Crystal & Symmetry & Functional & Result \\
\hline
Mn$_2$Rh$_3$Ge & P-3m1, no. 164 & rVV10 & density of states within about 0.2 eV of the Fermi level 0.295 states/eV per atom; spin polarisation near the Fermi level 74.52 %; shear modulus (Hill average) 82.90 GPa; Young's modulus (Hill average) 216.3 GPa; elastic constant C11 307.9 GPa; elastic constant C12 134.3 GPa \\
Fe$_3$Zn & I4/mmm, no. 139 & GGA-PBEsol & density of states within about 0.2 eV of the Fermi level 0.725 states/eV per atom; mean Fermi velocity 3.118 10⁵ m/s; spin polarisation near the Fermi level -27.61 %; largest spin moment on one atom 2.361 μB; energy relative to the Fm-3m structure -16.00 meV/atom \\